First-principles data

Task: estimate the r2SCAN ΔSCF on r2SCAN+rVV10 geometries result for a surface Zr atom (bonded to 6 O, and to Co of the adsorbate; 1.1 Å below the adsorbate-free surface's top heavy atom) beside intact adsorbed CoCp(CO)2 on clean m-ZrO₂(1̄11) (coverage 0.75 × 10¹⁴ cm⁻²) (remark: its lab check passed, but had no case like this; less sure, as electrons probably drifted into a level that the hole pulls down; less sure for a transition metal in a compound).
Answer: Zr 3d5/2 relative binding energy (substrate line set to zero) -0.04 eV and Zr 3d5/2 XPS shift due to final-state effects, measured from the substrate's own peak -0.12 eV